DFT results

orthorhombic TaWN$_2$ (space group Pmm2) by DFT-PBEsol → DOS within ~0.4 eV of E$_F$ 0.382 states/eV per atom
shandite-type Ni$_3$Pb$_2$Se$_2$ (space group R$\bar{3}$m), substitutional Ga on the Pb site (8-fold site), 25% Ga by DFT-PBEsol (remark: doubtful) → DOS within ~0.4 eV of E$_F$ 0.562 states/eV per atom, spin polarization near the Fermi level -5.90 %, net spin magnetic moment per cell 0.566 μB, maximum atom-resolved spin moment 0.112 μB
cubic ReO3 (space group Pm-3m), Ta substituting for Re, 25% Ta by WC (remark: doubtful) → DOS within ~0.4 eV of E$_F$ 0.191 states/eV per atom
monoclinic NbMoGe$_2$Si$_2$ (space group Pm) by AM05 → DOS within ~0.4 eV of E$_F$ 0.338 states/eV per atom